At the r2SCAN+rVV10 level, YScTe<sub>3</sub> (No. 70) shows a D<sub>calc</sub> of 5.38 g cm⁻³, an E<sub>hull</sub> (compound itself excluded from the hull) of 17 meV per atom and an energy of cohesion of 4.76 eV/atom.

At the r2SCAN level, Ta<sub>3</sub>B (No. 47) shows a D<sub>calc</sub> of 15.66 g cm⁻³, an E<sub>hull</sub> (compound itself excluded from the hull) of 27 meV per atom, an energy of cohesion of 7.95 eV/atom and an electronic density of states at the Fermi level N(E<sub>F</sub>) of 0.65 per eV per atom.

At the r2SCAN level, CaCSbF (No. 6) shows a D<sub>calc</sub> of 4.19 g cm⁻³, an E<sub>hull</sub> (compound itself excluded from the hull) of 76 meV per atom, an energy of cohesion of 5.07 eV/atom and an electronic density of states at the Fermi level N(E<sub>F</sub>) of 0.06 per eV per atom.

According to r2SCAN, HfTiReAu (No. 129) has a D<sub>calc</sub> of 14.83 g cm⁻³, an E<sub>hull</sub> (compound itself excluded from the hull) of 156 meV per atom, an energy of cohesion of 5.88 eV/atom and an electronic density of states at the Fermi level N(E<sub>F</sub>) of 0.72 per eV per atom.

At the r2SCAN level, FeBe<sub>3</sub> (No. 59) shows a D<sub>calc</sub> of 4.16 g cm⁻³, an E<sub>hull</sub> (compound itself excluded from the hull) of 91 meV per atom, an energy of cohesion of 4.10 eV/atom and an electronic density of states at the Fermi level N(E<sub>F</sub>) of 0.17 per eV per atom.

At the r2SCAN level, YGa<sub>3</sub>N<sub>4</sub> (No. 121) shows a D<sub>calc</sub> of 5.72 g cm⁻³, an E<sub>hull</sub> (compound itself excluded from the hull) of 187 meV per atom and an energy of cohesion of 4.77 eV/atom.

According to r2SCAN, Y3N (P-3m1) has a D<sub>calc</sub> of 4.94 g cm⁻³, an E<sub>hull</sub> (compound itself excluded from the hull) of 19 meV per atom, an energy of cohesion of 5.25 eV/atom and an electronic density of states at the Fermi level N(E<sub>F</sub>) of 0.46 per eV per atom.

At the r2SCAN+rVV10 level, MoSe<sub>4</sub> (No. 1) shows a D<sub>calc</sub> of 5.34 g cm⁻³, an E<sub>hull</sub> (compound itself excluded from the hull) of 30 meV per atom and an energy of cohesion of 3.78 eV/atom.